First-principles data

According to PBEsol, hexagonal SnN in P-62m, No. 189 has an atomic volume of 14.2 Å^3/atom.

At the HSE06 level, cubic Ni2Si in Fm-3m, No. 225 (in the Ir2Si lattice) shows a net spin moment of 0.14 μB per atom.